When a neutral vacant zinc site (site 1 of 4) in trigonal Ag-Zn-Ga compound AgZn₇Ga₄ (No. 164) (48-atom simulation cell) is calculated with DFT-HSE06, the D(E) averaged from about 0.4 eV below to about 0.4 eV above E_F is 0.283 states/eV per atom.
When an indium-for-germanium substitution in orthorhombic MoTiSiGe (No. 25) (1 of 8 replaced) is calculated with DFT (LDA), the D(E) averaged from about 0.4 eV below to about 0.4 eV above E_F is 0.727 states/eV per atom.
When Al substituting for Ga in V4NiGaC2 (P-6m2) (1 in 4) is calculated with DFT-PBEsol, the D(E) averaged from about 0.4 eV below to about 0.4 eV above E_F is 0.621 states/eV per atom.
We ran rMS-RPBEl on an antimony-for-germanium substitution in monoclinic W₂GeSi₃ (No. 11) (1 of 4 replaced) and found that its D(E) averaged from about 0.4 eV below to about 0.4 eV above E_F is 0.181 states/eV per atom.
We ran DFT-r2SCAN on neutral palladium on the scandium site (next to 8 Pd and 6 Sc) in tetragonal Sc-Ir-Pd compound Sc₄IrPd₃ (No. 123) (32-atom simulation cell) and found that its D(E) averaged from about 0.4 eV below to about 0.4 eV above E_F is 0.569 states/eV per atom.
When P substituting for As (next to 6 Cr and 3 Pd) in CrPdAs (P-62m) (16.7% P) is calculated with r²SCAN+SOC, the D(E) averaged from about 0.4 eV below to about 0.4 eV above E_F is 0.244 states/eV per atom, the total magnetization of the cell is 18.93 μB, the maximum spin magnetic moment on a single atom is 3.311 μB and the magnitude of the largest atomic orbital magnetic moment is 0.013 μB.
When a fluorine-for-nitrogen substitution (next to 6 Zr) in tetragonal hafnium zirconium nitride HfZr₃N₄ (No. 123) (1 of 16 replaced) is calculated with DFT-PBEsol, the D(E) averaged from about 0.4 eV below to about 0.4 eV above E_F is 0.351 states/eV per atom.
When the neutral oxygen interstitial in tetragonal scandium ruthenium silicide Sc₄Ru₃Si (No. 123) (32-atom simulation cell) is calculated with DFT-r2SCAN, the D(E) averaged from about 0.4 eV below to about 0.4 eV above E_F is 0.458 states/eV per atom.